Calculated properties

Ca₂Zn₂TiN₄ (R3̄m) by HSE06 -> calculated bandgap energy 1.3 eV
SrTeO₃ (P2₁3) by PBE -> calculated bandgap energy 3.9 eV
TiVF₆ (Fm3̄m) by PBE0 -> calculated bandgap energy 2.5 eV
Th₄Ni₃Rh (P2₁/m) by r2SCAN -> calculated bandgap energy 0.0 eV
LaMgPd (P6̄2m) by r2SCAN -> calculated bandgap energy 0.0 eV
RbSnI3 (Pm-3m) by HSEsol -> calculated bandgap energy 0.5 eV
LiF·2H2O (P42/m) by evGW0 -> calculated bandgap energy 10.9 eV
ZnMn3Fe2O8 (Imm2) by r2SCAN+U -> calculated bandgap energy 0.8 eV
Cu₅O₆ (C2/m) by r2SCAN+rVV10 -> calculated bandgap energy 0.0 eV
Na₂(BF₄)F (I4̄2m) by r2SCAN -> calculated bandgap energy 5.7 eV
TiNbF₈ (Cmmm) by r2SCAN -> calculated bandgap energy 0.5 eV
NaPbBiTe3 (Cm) by HSE06 -> calculated bandgap energy 0.8 eV